DFT results

| Compound | Symmetry | Method | Result |
|---|---|---|---|
| Nb2Co | I4/mcm | AM05 | density of states within about 0.2 eV of the Fermi level 0.900 states/eV per atom |
| Fe5Al2 | R-3m | DFT (LDA) | density of states within about 0.2 eV of the Fermi level 0.833 states/eV per atom; spin polarisation near the Fermi level -18.31 %; largest spin moment on one atom 2.225 μB |
| VPd | P4/mmm | DFT-r2SCAN | density of states within about 0.2 eV of the Fermi level 0.886 states/eV per atom; mean Fermi velocity 4.071 10⁵ m/s; Drude plasma energy (mean over directions) 5.670 eV; Drude plasma energy (in the basal plane) 5.685 eV; Drude plasma energy (along c) 5.639 eV; resistivity times mean free path, ρλ (mean over directions) 7.172 10⁻¹⁶ Ω m² |
| Nb2Pd | P4/nmm | DFT-PBEsol | density of states within about 0.2 eV of the Fermi level 0.825 states/eV per atom |